Calculated properties

## slab of Ge(111) whose top-layer atoms are each capped with one H, etch step (*Ge)SiCl3 + HF(g) → *GeH + SiCl3F(g) (HF breaking the last Si-Ge back bond), in-plane cell area of 1.25 nm²
transition-state theory on r2SCAN+rVV10 results
remark: this method missed its lab check on barriers
log10 of the reaction rate per free site in s⁻¹ from the gas phase at 1 Torr and 25 °C: -21.7
log10 of the reaction rate per free site in s⁻¹ from the gas phase at 1 Torr and 250 °C: -11.2
log10 of the reaction rate per free site in s⁻¹ from the gas phase at 1 Torr and 600 °C: -5.5
log₁₀ of the surface reaction rate constant k (s⁻¹) from the adsorbed state at 25 °C: -16.1
log₁₀ of the surface reaction rate constant k (s⁻¹) from the adsorbed state at 250 °C: -4.3

## hydroxylated (010) surface of β-Ga2O3 with terminal and bridging OH densities of 5.8 and 5.8 nm⁻², respectively, reaction OH* + NH3 → NH2* + H2O (surface group's replacement), surface supercell of 1.37 nm²
transition-state theory on r2SCAN+rVV10 results
remark: not checked against measurements; the barrier may be largely the molecule's release from another site; the products lie above the transition state
log10 of the reaction rate per free site in s⁻¹ from the gas at 1 Torr and 300 °C: 3.0
log10 of the reaction rate per free site in s⁻¹ from the gas at 1 Torr and 400 °C: 2.9
log10 k (s⁻¹) for barrier crossing from the adsorbed state, 100 °C: -0.3
log10 k (s⁻¹) for barrier crossing from the adsorbed state, 200 °C: 2.5
log10 k (s⁻¹) for barrier crossing from the adsorbed state, 300 °C: 4.4
log10 k (s⁻¹) for barrier crossing from the adsorbed state, 400 °C: 5.7

## otherwise uncovered (10-10) GaN at a lateral lattice strain of +1.5%, reaction NH3(g) + CH3* → NH2* + CH4(g) (exchange with a surface group; the molecule's H atom bonds to the surface group's C atom, and the rest of the molecule stays on the surface) at a surface Ga atom, adjacent N-H group, surface supercell of 1.35 nm²
transition-state theory on RPBE//r2SCAN+rVV10 results
remark: not checked against measurements
log10 of the reaction rate per free site in s⁻¹ from the gas at 1 Torr and 700 °C: -1.4
log10 of the reaction rate per free site in s⁻¹ from the gas at 1 Torr and 900 °C: -0.7
log10 of the reaction rate per free site in s⁻¹ from the gas at 1 Torr and 1100 °C: -0.3
log10 k (s⁻¹) for barrier crossing from the adsorbed state, 700 °C: 5.5
log10 k (s⁻¹) for barrier crossing from the adsorbed state, 900 °C: 6.8
log10 k (s⁻¹) for barrier crossing from the adsorbed state, 1100 °C: 7.7

## Si(111) surface with H termination, reaction GeCl4(g) + H* → GeCl3* + HCl(g) (exchange with a surface group; the two bonds swap partners) at a surface Si atom, surface supercell of 1.15 nm²
transition-state theory on HSE06-D3(BJ)//r2SCAN+rVV10 with a ωB97M-V cluster correction results
remark: not checked against measurements
log10 of the reaction rate per free site in s⁻¹ from the gas at 1 Torr and 400 °C: -13.4
log10 of the reaction rate per free site in s⁻¹ from the gas at 1 Torr and 600 °C: -9.6
log10 of the reaction rate per free site in s⁻¹ from the gas at 1 Torr and 800 °C: -7.2
log10 of the reaction rate per free site in s⁻¹ from the gas at 1 Torr and 1000 °C: -5.5
log10 k (s⁻¹) for barrier crossing from the adsorbed state, 400 °C: -5.0
log10 k (s⁻¹) for barrier crossing from the adsorbed state, 600 °C: -0.8

## SiO2(101) surface in the α-cristobalite phase with a silanol number of 4.9 OH/nm² (single silanols), etch step (*CH2)SiF3 + HF(g) → *CH3 + SiF4(g) (HF breaking the last Si-C back bond), in-plane cell area of 1.63 nm²
transition-state theory on HSE06-D3(BJ)//r2SCAN+rVV10 results
remark: r2SCAN+rVV10 missed its lab check on barriers
log10 of the reaction rate per free site in s⁻¹ from the gas phase at 1 Torr and 25 °C: -20.8
log10 of the reaction rate per free site in s⁻¹ from the gas phase at 1 Torr and 250 °C: -11.0
log10 of the reaction rate per free site in s⁻¹ from the gas phase at 1 Torr and 600 °C: -5.7
log₁₀ of the surface reaction rate constant k (s⁻¹) from the adsorbed state at 25 °C: -20.0
log₁₀ of the surface reaction rate constant k (s⁻¹) from the adsorbed state at 250 °C: -6.3
log₁₀ of the surface reaction rate constant k (s⁻¹) from the adsorbed state at 600 °C: 1.0

## clean GaAs (110), reaction Si2H6(g) → SiH3* + SiH3* (dissociative adsorption; SiH3 goes to the Ga atom and SiH3 to the As atom) at two top atoms that face each other across a trough (bare Ga and bare As), surface supercell of 1.35 nm²
transition-state theory on rev-vdW-DF2//r2SCAN+rVV10 results
remark: r2SCAN+rVV10 missed its lab check on barriers
log10 of the reaction rate per free site in s⁻¹ from the gas at 1 Torr and 400 °C: -6.9
log10 of the reaction rate per free site in s⁻¹ from the gas at 1 Torr and 550 °C: -5.4
log10 of the reaction rate per free site in s⁻¹ from the gas at 1 Torr and 700 °C: -4.2
log10 k (s⁻¹) for barrier crossing from the adsorbed state, 400 °C: 0.5
log10 k (s⁻¹) for barrier crossing from the adsorbed state, 550 °C: 2.6
log10 k (s⁻¹) for barrier crossing from the adsorbed state, 700 °C: 4.1

## (0001)-oriented beta-Si3N4 with surface concentrations of 6.0 NH2/nm2 and 6.0 NH/nm2, reaction N-Si(NCO)3* + NH3 → N-Si(NCO)2(NH2)* + HNCO (co-reactant's ligand exchange; following N-H* + Si(NCO)4 → N-Si(NCO)3* + HNCO; the grafted Si is bonded to one NH of the surface), simulation cell of area 1.50 nm²
transition-state theory on rev-vdW-DF2//r2SCAN+rVV10 results
remark: r2SCAN+rVV10 missed its lab check on barriers; a higher saddle may lie on the way; the products lie above the transition state
log10 of the reaction rate per free site (s⁻¹) from the gas phase at 1 Torr and 100 °C: -1.2
log10 of the reaction rate per free site (s⁻¹) from the gas phase at 1 Torr and 200 °C: -0.8
log10 of the reaction rate per free site (s⁻¹) from the gas phase at 1 Torr and 300 °C: -0.5
log10 of the reaction rate per free site (s⁻¹) from the gas phase at 1 Torr and 400 °C: -0.2
log10 k for the surface reaction of the adsorbed reactant (k in s⁻¹, 100 °C): 6.0
log10 k for the surface reaction of the adsorbed reactant (k in s⁻¹, 200 °C): 7.1

## (0001) surface of α-Al2O3, hydroxylated with 15.3 bridging OH per nm², reaction O-H* + SiF4 → O-SiF3* + HF (first ligand exchange), simulation cell of area 1.37 nm²
transition-state theory on RPBE//r2SCAN+rVV10 results
remark: r2SCAN+rVV10 missed its lab check on barriers; a lower path may exist
log10 of the reaction rate per free site (s⁻¹) from the gas phase at 1 Torr and 400 °C: -4.0